Computed values

We ran LAK on TiNb4C4 in I4/m and found that its electronic density of states near the Fermi level (within about 0.4 eV) is 0.393 states/eV per atom.
When an orthorhombic ScNiAl₂(001) slab in #63 (13.3 Å film) is calculated with r2SCAN, the calculated bandgap is 0.00 eV.
We ran PBEsol on the (0001) surface of Pd3AuBi6Sb2 in R-3 (11.9 Å film) and found that its electronic density of states near the Fermi level (within about 0.2 eV) is 0.549 states/eV per atom.
We ran r2SCAN on monoclinic Pb₅SSe₂Te₂ in #12 (remark: doubtful: a label or description may not fit the structure that was computed) and found that its a is 7.690 angstrom, its b is 4.440 angstrom, its unit-cell edge length c is 18.29 angstrom and its β angle of the conventional unit cell is 98.06 deg.
We ran PBEsol on an orthorhombic V₃C(010) slab in #63 (12.6 Å film) and found that its surface formation energy is 3.11 J m⁻².
We ran MACE-MPA-0 (machine-learned potential) on orthorhombic CuPSe in #62 and found that its compression modulus is 54 GPa.
When a tetragonal TaCo₄Al₃(100) slab in #139 (10.2 Å film) is calculated with r2SCAN, the surface formation energy is 2.40 J m⁻².
When a hexagonal PdAg(112̄0) slab in #187 (8.4 Å film) is calculated with HSE06 (remark: doubtful), the electronic density of states near the Fermi level (within about 0.2 eV) is 0.503 states/eV per atom.
We ran HSE06 on a neutral Na-on-Mn antisite in Na2MnSnSe4 in P-4 (32-atom cell, from the pure elements) (remark: doubtful: it includes the strain energy of another functional's geometry) and found that its formation energy E_f is 1.31 eV.
When a neutral N vacancy (next to 2 Al and 4 Sc) in YSc3Al2N6 in C2/m (36-atom cell, from the pure elements) is calculated with r2SCAN, the formation energy E_f is 3.88 eV.
When a tetragonal Sc₃AgIn₂(110) slab in #123 (4.7 Å film) is calculated with HISS, the electronic density of states near the Fermi level (within about 0.2 eV) is 0.793 states/eV per atom.
When neutral In on the Ga site (site 1 of 5) in trigonal InGa₅Sb₆ in #156 (48-atom cell, from the pure elements) is calculated with HSE06 (remark: doubtful: it includes the strain energy of another functional's geometry), the formation energy E_f is 0.14 eV.
When a hexagonal TaRh₃(0001) slab in #194 (19.9 Å film) is calculated with r2SCAN, the ⟨d_NN⟩ is 2.663 angstrom, the film thickness measured between the outermost atomic centers is 17.73 angstrom and the minimum nearest-neighbour distance is 2.601 angstrom.
We ran PBEsol on an orthorhombic Si₂CSn(100) slab in #42 (5.5 Å film) and found that its surface formation energy is 1.14 J m⁻².
When tetragonal Hf₂Pt₉Zn in #123 is calculated with r2SCAN+D3(BJ)-ATM+SOC, the electronic density of states near the Fermi level (within about 0.4 eV) is 0.496 states/eV per atom.
We ran SG4 on monoclinic ZrTaC in #12 and found that its calculated bandgap is 0.00 eV.